First-principles data

Task: estimate the r2SCAN+rVV10 result for Sn on the Ga site (Sn_Ga) (next to 3 As and 1 P) in InGa3PAs3 (P1) (1 in 12) (remark: doubtful).
Answer: substitution energy 1.5 eV

Task: estimate the HISS+SOC result for Au3Sb2 (010) (Pbam) (16.8 Å film).
Answer: work function 4.8 eV

Task: estimate the optPBE-vdW result for Sb on the Te site (Sb_Te) in Cd2HgSeTe2 (C2) (1 in 8) (remark: doubtful: it includes the strain energy of another functional's geometry).
Answer: substitution energy 1.1 eV

Q: What does PBEsol give for ordered Hf0.5Zr0.5N (001) (Pmmn) (16.3 Å film)?
A: The calculated band gap is 0.0 eV.